First-principles data

ordered TiTa<sub>0.5</sub>Nb<sub>0.5</sub>C<sub>2</sub> (P4mm)
functional: r2SCAN+SOC
mean density of states in a window of roughly ±0.2 eV centred on E<sub>F</sub>: 0.250 states/eV per atom